DFT results

When D022 NbAl3 (space group I4/mmm) is calculated with DFT (r2SCAN), the unit-cell parameter a is 3.834 Å and the unit-cell parameter c is 8.577 Å. In the lab, it shows a = 3.848, c = 8.615 Å (tetragonal).